DFT results

The (010) facet of CsHSe (space group P21/m, No. 11) (11.1 Å thick) was studied in DFT-PBEsol, where its ionization potential (IP) equals 4.39 eV.
The neutral V_{Te} defect (2-fold site) in Pt3Te8 (space group R-3, No. 148) (Te-rich limit, 33-atom supercell) was studied in DFT-HSE06 (remark: doubtful: it includes the strain energy of another functional's geometry), where its ΔE_f equals 0.95 eV.